Q: What does HISS give for a substitutional fluorine impurity (F_O) in amorphous In-Ga-Zn-O of composition In:Ga:Zn = 1:1:4 (4-fold O site, pre-defect Zn–O distances 1.99/2.03/2.04/2.09 Å) (remark: a learned potential made the glass; not checked against measurements; one site in one model)?
A: The Fermi level, counted upwards from the conduction band minimum, at which the ion takes two electrons and parts into a neutral O vacancy and a distant ion (charge +1) is 0.59 eV.

Q: What does r2SCAN give for a substitutional fluorine impurity (F_O) in amorphous In-Ga-Zn-O of composition In:Ga:Zn = 3:2:1 (O site coordinated by one Ga (1.88 Å), one Zn (1.98 Å) and two In (2.36, 2.58 Å) in the pristine host) (remark: a learned potential made the glass; not checked against measurements; one site in one model)?
A: The Fermi level, counted upwards from the conduction band minimum, at which the ion takes two electrons and parts into a neutral O vacancy and a distant ion (charge +1) is 1.03 eV.

Task: estimate the HSE06 result for the F_O defect in a-In-Ga-O (In/Ga = 1/2) (at the position of a host O atom formerly bound to Ga (1.86 Å), Ga (1.87 Å) and Ga (2.06 Å)) (remark: a learned potential made the glass; not checked against measurements; one site in one model).
Answer: Fermi level, counted upwards from the conduction band minimum, at which the ion takes two electrons and parts into a neutral O vacancy and a distant ion (charge +1) 0.76 eV

Q: What does r2SCAN give for the fluorine-on-oxygen substitutional defect in InGaZnO4 (amorphous, low density, 5.24 g/cm³) (O site originally coordinated by two Ga at 1.86 and 1.88 Å and one Zn at 2.04 Å) (remark: a learned potential made the glass; not checked against measurements; one site in one model; a lower form exists)?
A: The Fermi level, counted upwards from the conduction band minimum, at which the ion takes two electrons and parts into a neutral O vacancy and a distant ion (charge +1) is 0.82 eV.